Simulation summary

Within r2SCAN+U, VBa₂O₄ (Pnma) is found to have a volume of 17.2 A^3/atom.

Within r2SCAN+rVV10, AuInSe2 (C2) is found to have a volume of 26.3 A^3/atom.

MoVNbTa (Imm2) was studied in r²SCAN, where its volume equals 16.3 A^3/atom.

C₁₇H₁₃NOS₂ (P1̄) was studied in r2SCAN+rVV10, where its volume equals 10.1 A^3/atom.

Within r2SCAN+rVV10, LaAgRbBr₅ (C2/c) is found to have a volume of 36.5 A^3/atom.

Within r²SCAN, TaHf₄Sc₃N₈ (R3̄m) is found to have a volume of 11.3 A^3/atom.

TiCrZnS₄ (Imma) was studied in r²SCAN, where its volume equals 18.4 A^3/atom.

Within r²SCAN, Al₃Sc₁₀Sb₃ (P6̄2m) is found to have a volume of 22.4 A^3/atom.

Within r²SCAN, Au₃Mg₂Sc (P3̄m1) is found to have a volume of 18.1 A^3/atom.

Within r²SCAN, Ag₂Mg₃La₂ (C2/m) is found to have a volume of 26.3 A^3/atom.

Ga₂CuIr₄Cr (P4/mmm) was studied in r²SCAN, where its volume equals 13.5 A^3/atom.

PdSi₂P₃ (Imm2) was studied in r²SCAN, where its volume equals 18.3 A^3/atom.

Within r²SCAN, Au₆K₈O (R3̄) is found to have a volume of 33.4 A^3/atom.

Within r²SCAN, GaZn₃Ag₃ (P1̄) is found to have a volume of 16.2 A^3/atom.

Within r²SCAN, Bi₂CaBa₃O₉ (Immm) is found to have a volume of 15.8 A^3/atom.

Within r²SCAN, Y3Zn3Si2 (Cmcm) is found to have a volume of 20.8 A^3/atom.

GaAu₃Zr₂ (Pmm2) was studied in r²SCAN, where its volume equals 18.4 A^3/atom.

Within r²SCAN, GaCa₆Ge₂ (Immm) is found to have a volume of 29.3 A^3/atom.

Within r2SCAN+U, MgCrTi(PO4)3 (R3c) is found to have a volume of 11.9 A^3/atom.

Within r²SCAN, ZnAu₄Pd₄ (I4/mmm) is found to have a volume of 15.9 A^3/atom.

La2NiHfS5 (Cmc21) was studied in r²SCAN, where its volume equals 20.6 A^3/atom.

Within r²SCAN, CaPtP (P213) is found to have a volume of 20.1 A^3/atom.

Within r²SCAN, W2NiRh (Pmm2) is found to have a volume of 13.9 A^3/atom.

Within r2SCAN+rVV10, Cs2Cu2CrTe4 (C2/m) is found to have a volume of 29.7 A^3/atom.

Within r²SCAN, ZnRh₂Ca₂ (Immm) is found to have a volume of 20.1 A^3/atom.

Within r²SCAN, Pt₇Mg₃ (C2/m) is found to have a volume of 15.3 A^3/atom.

InBiNa₂S₄ (P2/m) was studied in r²SCAN, where its volume equals 22.5 A^3/atom.

Ag4Br3Cl (Pmmn) was studied in r2SCAN+rVV10, where its volume equals 27.0 A^3/atom.

Within r²SCAN, Y3IrAl3GeSi (P-6) is found to have a volume of 19.5 A^3/atom.

Within r²SCAN, Pt₃RhLa₂As₄ (P4̄m2) is found to have a volume of 19.5 A^3/atom.

ZnTl₃K₃F₈ (R3̄m) was studied in r²SCAN, where its volume equals 20.1 A^3/atom.

Ga₄PdRh₃Y₂ (P4̄m2) was studied in r²SCAN, where its volume equals 17.8 A^3/atom.